Computed values

Within r2SCAN+rVV10 on rescaled PBEsol geometries, a large monolayer-high island on the (110) surface of nickel monoaluminide (NiAl) [Pm-3m] (unreconstructed, Wulff shape at 0 K from the step along [1-10], the step along [1-11] and the step along [001]) (remark: this method missed its lab check) is found to have an island perimeter fraction of [1-11]-oriented steps of 8 %.